First-principles data

CuAlPBr, sheet, -1% biaxial strain in its plane by DFT (r2SCAN) (remark: doubtful) => work function φ 4.50 eV